crystal & theory & shortest distance across the interface [Å] & interfacial dipole shift [eV] \\
\hline
silver(111)/BaMg2As2(0001) interface, fit 2 & r2SCAN+rVV10 & 2.62 & 1.13 \\
Fm-3m Cu(111) on P-1 HfZrO4(110) [baddeleyite (110)], fit 4 & r2SCAN+rVV10 & 1.99 & 1.60 \\
ErMg(110)/rhombohedral germanium telluride (11-20) interface & r2SCAN+rVV10 & 2.68 & -0.777 \\
Fm-3m Au(100) on R-3m RbLaS2(10-14), fit 3 & r2SCAN+rVV10 & 2.46 & 2.00 \\
Cmcm ScGe(010) on I4mm BaSrTi2O6(110) [perovskite (100)] & r2SCAN+rVV10 & 2.15 & -1.12 \\
P-3m1 HfTe2(0001) on P43212 ZnP2(001) & r2SCAN+rVV10 & 2.88 & 0.0178 \\
gold(100)/SrN2O6(100) interface, fit 2 & r2SCAN+rVV10 & 2.48 & 0.0798 \\
LaCu2(10-11)/zinc metavanadate (10-1) interface & r2SCAN+rVV10 & 2.03 & -2.46 \\
A15 tungsten(110)/InGaAs2(100) [zincblende (110)] interface & r2SCAN+rVV10 & 2.52 & -0.662 \\
Fm-3m TiN(100) on Fm-3m LuN(100) & r2SCAN+rVV10 & 2.43 & 0.0641 \\
V3Sb(110)/antimony selenide (100) interface & r2SCAN+rVV10 & 2.40 & -0.984 \\
titanium carbide (100)/CaMg2As2(0001) interface, fit 2 & r2SCAN+rVV10 & 2.01 & 1.42 \\
niobium(100)/strontium yttrium oxide (001) interface & r2SCAN+rVV10 & 2.05 & 1.60 \\
SrPd5(10-10)/tetragonal lead titanate (100) interface & r2SCAN+rVV10 & 2.15 & -0.751 \\
P42/mnm TaO2(100) on Pbam Ca2SnO4(010) & r2SCAN+rVV10 & 1.93 & 2.73 \\
LaZn5(10-10)/lanthanum scandate (100) interface & r2SCAN+rVV10 & 2.23 & 0.769 \\
molybdenum phosphide (10-11)/LuNiSb(110) interface & r2SCAN+rVV10 & 2.21 & 0.528 \\
PrMg(110)/bismuth ferrite (11-20) interface & r2SCAN+rVV10 & 2.01 & 0.165 \\
Nb3Te4(10-10)/CuBSe2(101) interface & r2SCAN+rVV10 & 2.57 & -0.761 \\
tantalum nitride (11-20) [P-6m2]/Ba3P2O8(0001) interface & r2SCAN+rVV10 & 2.31 & 4.63 \\
potassium sulfide (110)/CZTS(001) interface, fit 2 & r2SCAN+rVV10 & 2.24 & -1.62 \\
niobium-germanium(111)/cesium dichloroiodide (01-12) interface & r2SCAN+rVV10 & 2.49 & -2.02 \\
TmTl(100)/zinc gallate (100) interface & r2SCAN+rVV10 & 2.04 & -1.84 \\
molybdenum(100)/barium orthostannate (001) interface & r2SCAN+rVV10 & 1.90 & 3.13 \\